- LiTi3Te6 in P-31m: r2SCAN+rVV10 volume 26.3 Å³/atom